First-principles data

* cyclo[CH(SiCl)CHCHCHCH]/Mo₃Si(110) adsorption system (Si-terminated surface): optB88-vdW//rev-vdW-DF2 (remark: the same calculation in rev-vdW-DF2 missed its lab check) formation energy with HCl(g), SiH₄(g), CH₄(g) and H₂(g) as reference species 3.64 eV
* Ta at the Σ5 (310)[001] symmetric tilt grain boundary in bcc Mo, one solute atom per 0.78 nm²: RPBE (remark: the same calculation in r2SCAN missed its lab check) segregation energy at the most stable site, relative to a substitutional site in bulk Mo (negative = favorable segregation) 0.01 eV